Computed values

GFN1-xTB (tight binding) predicts that tetragonal SnSi$_{5}$ in I-4m2 (+2.4% uniaxial strain along [110]) has an atomic volume of 23.6 Å³/atom. PBEsol gives tetragonal ordered IrGa$_{0.2}$Al$_{0.8}$ in P4/mmm an atomic volume of 13.4 Å³/atom.